Crystal  Space group  Case  Functional  Result
Hf₅MoC₄  P3̄m1  under 2 GPa  PBEsol  ΔV/V0 -1.238 %
ZrTa3Si4  Pmm2  -  LDA  near-Fermi-level density of states (DOS, window half-width ≈ 0.2 eV) 0.458 states/eV per atom
ordered Sc₀.₂₅Al₀.₇₅N  Pm3̄m  -  PET-MAD-S 1.6 (machine-learned potential)  formation energy -1.52 eV atom⁻¹
Hf3Zr2S3Se7  P3m1  +0.75% biaxial strain in the (0001) plane  r2SCAN+D3(BJ)  cell volume per atom 24.7 Å3/atom
ordered Ge₂.₅Si₀.₅N₄  I4̄  +2% equibiaxial strain in (001), other strain components zero  PBEsol  calculated band-gap energy 1.76 eV
Ti₄NbN₅  R3̄m  under uniaxial strain of +1.5% in the [0001] direction  SevenNet-0 (machine-learned potential)  cell volume per atom 9.9 Å3/atom
CoRu₃Si₄  Pm  under 8 GPa  PBE  near-Fermi-level density of states (DOS, window half-width ≈ 0.2 eV) 0.592 states/eV per atom; spin polarization around the Fermi energy 1.39 %; largest local magnetic moment (spin contribution) 0.415 μB
Ba₄PbSn₅O₁₅  P4/mmm  -  LAK  calculated band-gap energy 2.18 eV